DFT results

Calculations on an interstitial C atom close to the interface between SiO<sub>2</sub> and 4H-SiC(11-20) (d = 0.7 Å into 4H-SiC (interface 2), q = +2: 1 C + 3 Si bonded, q = -2: 1 C + 3 Si bonded) with HISS (remark: one site in one model; not converged with the cell's size; its depth differs with its charge; the same calculation in HSE06 missed its lab check) yield an E<sub>t</sub> − E<sub>v</sub> (+2/+1), 4H-SiC of 0.35 eV.